- monoclinic MgNb2Co3Bi3 intermetallic in Cc: r²SCAN with spin–orbit coupling valence spin splitting 11 meV, conduction spin splitting 10 meV